{"compound": "rutile-type TiO2–SnO2 superlattice with (100) interfaces", "system": "2/2 cation-layer stacking, stress-free", "method": "PBEsol", "remark": "not checked against measurements", "ΔE relative to 0.5 TiO2 (rutile) + 0.5 SnO2 (rutile) [meV per formula unit]": 65.8}